{"compound": "wurtzite AlN", "system": "substitutional chromium on the aluminum site, charge +2, spin 1/2, about Cs symmetry, nucleus: Al with 4 N at 1.86 to 1.99 Å, 3.11 Å from the atom with the most spin, mean of 4 alike", "method": "HSE", "quadrupole coupling eQVzz/h of ²⁷Al [MHz]": 9.67, "field-gradient asymmetry η": 0.22, "net spin on the atom (in its Voronoi cell) [electrons]": 0.005, "net s spin on the atom (in its PAW sphere) [electrons]": 0.001, "net p spin on the atom (in its PAW sphere) [electrons]": 0.003}
{"compound": "α-Al2O3", "space_group": "R-3c", "system": "Ta on Al's site, charge -3, spin 1/2, about C1 symmetry, nucleus: Al with 6 O at 1.86 to 2.07 Å, 3.59 Å from the atom with the most spin", "method": "r2SCAN on HSE06 geometries", "remark": "this charge is never the stable one", "quadrupole coupling eQVzz/h of ²⁷Al [MHz]": 4.38, "net spin on the atom (in its Voronoi cell) [electrons]": 0.002}